First-principles data

| crystal | case | theory | remark | result |
|---|---|---|---|---|
| Σ9(221)[1-10] STGB in CsCl-type RuAl with P substituted for Ru | solute coverage of 1.25 nm⁻² | DFT-r2SCAN | not checked against measurements | E_seg (best site, relative to the matching site in bulk RuAl, negative if bound) -1.88 eV |
| bare W(110) surface | ordered monolayer of the phosphonic acid C6H7O3P (R-PO(OH)2 → RPO3H* + ½ H2, R = phenyl), areal density 4.04 nm⁻², 2-molecule supercell | r2SCAN+rVV10 on rev-vdW-DF2 geometries | this kind of calculation missed its lab check; such changes were mostly too negative; a ring has leant over, and binds through its carbons; a proton has passed between the heads, so the equation gives their average form | Φ_coated − Φ_uncoated -0.63 eV |